Computed values

## CsBrF6 (space group R-3m)
DFT-LDA results
ΔH_f: -2.00 eV/atom

## Na4Be4AsP3 (space group I4mm)
r²SCAN+D4 results
remark: without LO-TO splitting
highest phonon wavenumber at q = 0 (without LO–TO splitting): 591 cm⁻¹

## SrAl4O7 (space group C2/c), +1% uniaxial strain along [010]
HSE06 hybrid DFT results
calculated minimum direct band gap: 5.477 eV
lab value: SrAl4O7 (C2/c): optical gap 5.11 eV (powder, doped with 15% Dy3+, combustion synthesis, UV absorption)

## MgTiGa2 (space group P4/mmm), +1.6% uniaxial deformation along [001]
DFT (PBEsol) results
electronic DOS in a window of about ±0.2 eV centered on the Fermi energy: 0.373 states/eV per atom
mean Fermi speed: 5.281 10⁵ m/s
E(ε) − E(0): 1.954 meV atom⁻¹
uniaxial normal stress (compression negative): 2.405 GPa